Calculated properties

Compound	Space group	Method	Result
C14H15NO3S	P21	r2SCAN+rVV10	electron mass (along b) 2.0 m_e; electron mass (at 6° from the normal to the bc plane) 45 m_e
Lu(TeO3)F	P21/m	DFT (r2SCAN)	electron mass (along b) 1.0 m_e; electron mass (at 24° from [101]) 1.2 m_e; electron mass (along [10−1]) 4.6 m_e
RbNaSnO3	C2/c	DFT (r2SCAN)	electron mass (at 3° from the normal to the ab plane) 0.36 m_e; electron mass (along b) 0.42 m_e; electron mass (at 3° from a) 0.46 m_e
CsIn(HPO4)2	P-1	DFT (r2SCAN)	electron mass (at 19° from the normal to the ac plane) 0.47 m_e; electron mass (at 18° from [1−1−1]) 0.51 m_e; electron mass (at 13° from a) 0.60 m_e
Na2Li2TcO4	C2/m	DFT (r2SCAN)	electron mass (along a) 18 m_e; electron mass (along b) 35 m_e
K2InGaF6	R-3	DFT (r2SCAN)	electron mass (in the ab plane) 0.94 m_e; electron mass (along c) 1.6 m_e
Ba3CaFe2O9	P63/mmc	r2SCAN+U	electron mass (in the ab plane) 7.4 m_e; electron mass (along c) 8.3 m_e
Ba2BiI	R-3m	r2SCAN+rVV10	electron mass (in the ab plane) 0.41 m_e; electron mass (along c) 0.37 m_e
SrSn3S4	Pm	r2SCAN+rVV10	electron mass (along b) 0.26 m_e; electron mass (at 8° from [101]) 0.28 m_e; electron mass (at 10° from [10−1]) 0.57 m_e
Ba2BiGa11O20	Cm	DFT (r2SCAN)	electron mass (at 7° from the normal to the ab plane) 0.53 m_e; electron mass (at 7° from a) 0.77 m_e; electron mass (along b) 1.5 m_e
Na2SrPbCl6	R3	r2SCAN+rVV10	electron mass (in the ab plane) 1.3 m_e; electron mass (along c) 1.4 m_e
FrGaH4	P42/nmc	DFT (r2SCAN)	electron mass (in the ab plane) 0.44 m_e; electron mass (along c) 0.60 m_e
TlZnPdF6	Imma	DFT (r2SCAN)	electron mass (along a) 5.4 m_e; electron mass (along c) 7.8 m_e; electron mass (along b) 16 m_e
C14H14N8NiO2	P21/c	r2SCAN+rVV10	electron mass (along b) 7.2 m_e; electron mass (along c) 16 m_e; electron mass (normal to the bc plane) 21 m_e
CsCmSe2	R-3m	r2SCAN+rVV10	electron mass (in the ab plane) 0.49 m_e; electron mass (along c) 0.64 m_e
Li2CdUSe4	P2/m	DFT (r2SCAN)	electron mass (along b) 2.6 m_e; electron mass (at 6° from c) 4.9 m_e; electron mass (at 6° from the normal to the bc plane) 16 m_e
C15H16N2O5	P21	r2SCAN+rVV10	electron mass (along b) 32 m_e
Ba2H2Se	P-3m1	r2SCAN+rVV10	electron mass (in the ab plane) 0.74 m_e; electron mass (along c) 0.62 m_e
Na5CuO2Te	P4/mmm	DFT (r2SCAN)	electron mass (in the ab plane) 1.2 m_e; electron mass (along c) 0.78 m_e
GaGeSe	R-3m	r2SCAN+rVV10	electron mass (in the ab plane) 0.13 m_e; electron mass (along c) 0.088 m_e
BaScBSe4	P21/m	DFT (r2SCAN)	electron mass (along b) 0.83 m_e; electron mass (along [10−1]) 1.5 m_e; electron mass (at 18° from [101]) 2.8 m_e
AuP	Imma	DFT (r2SCAN)	electron mass (along b) 0.18 m_e; electron mass (along a) 0.18 m_e; electron mass (along c) 0.48 m_e
Rb2AgCdF6	I4/mmm	DFT (r2SCAN)	electron mass (in the ab plane) 2.0 m_e
K2Ag2HfS4	C222	r2SCAN+rVV10	electron mass (along b) 0.39 m_e; electron mass (along a) 0.40 m_e; electron mass (along c) 0.47 m_e
NaBaClF2	P4mm	DFT (r2SCAN)	electron mass (in the ab plane) 0.58 m_e; electron mass (along c) 0.55 m_e
Zr2ON2	P1	DFT (r2SCAN)	electron mass (at 20° from the normal to the ac plane) 0.65 m_e; electron mass (at 18° from [01−1]) 0.69 m_e; electron mass (at 16° from a) 0.74 m_e
magnesium germanium nitride	I-42d	DFT (r2SCAN)	electron mass (in the ab plane) 0.27 m_e; electron mass (along c) 0.24 m_e
SrHf2F10	C2/c	DFT (r2SCAN)	electron mass (at 8° from a) 1.8 m_e; electron mass (at 8° from the normal to the ab plane) 4.0 m_e
C4H9NO	P21/c	r2SCAN+rVV10	electron mass (at 15° from the normal to the bc plane) 1.9 m_e; electron mass (at 15° from c) 5.0 m_e; electron mass (along b) 5.3 m_e
Mn2ScInO6	R3	r2SCAN+U	electron mass (in the ab plane) 2.3 m_e; electron mass (along c) 1.3 m_e
Cs2RbVO4	P21/m	DFT (r2SCAN)	electron mass (along b) 1.6 m_e; electron mass (at 4° from a) 2.2 m_e; electron mass (at 4° from the normal to the ab plane) 3.3 m_e
C13H13ClO5	C2	r2SCAN+rVV10	electron mass (along c) 13 m_e